DFT results

compound, symmetry, system, theory, result
Sr3CaTe4, "Cmmm, orthorhombic", -, DFT (r2SCAN), frequency of the highest optical mode at Γ in the computed cell 176.9 cm⁻¹
Ca2TaO3, "C2/m, monoclinic", constrained to the Ca2VO3 lattice, DFT (r2SCAN), frequency of the highest optical mode at Γ in the computed cell 482.8 cm⁻¹
Hf2SiGeO8, "I-4m2, tetragonal", -, r2SCAN+D3(BJ), frequency of the highest optical mode at Γ in the computed cell 995.5 cm⁻¹; alloy formation enthalpy from the I41/amd parent compounds HfSiO4 and HfGeO4 6.590 meV/atom
Ba4As9P3, P1, -, hybrid DFT (HSE06), frequency of the highest optical mode at Γ in the computed cell 456.3 cm⁻¹; alloy formation enthalpy from the P21/c parent compounds BaP3 and BaAs3 1.644 meV/atom
ScCoPtAg, "Pmmm, orthorhombic", -, PET-OMat-S (machine-learned potential), frequency of the highest optical mode at Γ in the computed cell 257.8 cm⁻¹
KRbIn2As2O, "Cm, monoclinic", -, DFT (r2SCAN), frequency of the highest optical mode at Γ in the computed cell 582.9 cm⁻¹; alloy formation enthalpy from the C2/m parent compounds Rb2In2As2O and K2In2As2O 1.778 meV/atom
Cu2HgSiSe4, "I-42m, tetragonal", -, DFT (r2SCAN), frequency of the highest optical mode at Γ in the computed cell 404.2 cm⁻¹
CeZrPd2Sb2, "C2/m, monoclinic", +3% strain applied along the [11-20] axis, DFT (PBEsol), frequency of the highest optical mode at Γ in the computed cell 190.7 cm⁻¹; maximum atom-resolved spin moment 0.718 μB; energy difference ΔE with respect to the unstrained lattice 7.393 meV/atom; uniaxial stress (tension positive) 3.776 GPa